methyl-functionalized amorphous SiO2 (model of SiOCH) with 2.8 Si-CH3/nm² and 1.4 OH/nm², reaction O-[C6H15Si]* + Ru(EtCp)2 → O-Ru(EtCp)* + [C6H15Si]EtCp (Ru(EtCp)2 = bis(ethylcyclopentadienyl)ruthenium) at a full inhibitor layer of butyl(dimethylamino)dimethylsilane (bound by SiMe2(nBu)(NMe2) + H* → SiC6H15* + C2H7N; 0.7 per nm²), 1.45 nm² cell, gas at 10 Pa
functional: transition-state theory on ωB97M-V//r2SCAN+rVV10
remark: not checked against measurements; a higher saddle may lie on the way; from a constrained structure, not a true saddle; one patch of a glass that a learned potential made; the slab may have a lower form; with estimated vibrations
log10 of the net rate per site in s⁻¹, ignoring competing reactions (150 °C): -41.3
log10 of the net rate per site in s⁻¹, ignoring competing reactions (250 °C): -32.6
log10 of the net rate per site in s⁻¹, ignoring competing reactions (350 °C): -26.9

a-MoO3 surface (4.1 OH nm⁻²) representing the native oxide of molybdenum, reaction Hf(NMe2)4 → Hf(NMe2)3* + NMe2* (Hf(NMe2)4 = tetrakis(dimethylamido)hafnium) at a full inhibitor layer of acetic acid (bound by AcOH + OH* → C2H3O2* + H2O; 4.1 per nm²), less one molecule per cell,, 1.46 nm² cell, gas at 10 Pa
functional: transition-state theory on HSE06-D3(BJ)//r2SCAN+rVV10
remark: not checked against measurements; a structure isn't fully relaxed; from a constrained structure, not a true saddle; its electronic state is in doubt; one patch of a glass that a learned potential made; other bonds change too; the product can fall back, so it assumes a further step that takes 1 s; the reference layer relaxed to a lower form; with estimated vibrations
log10 of the net rate per site in s⁻¹, ignoring competing reactions (150 °C): 1.8
log10 of the net rate per site in s⁻¹, ignoring competing reactions (250 °C): 1.4
log10 of the net rate per site in s⁻¹, ignoring competing reactions (350 °C): -1.0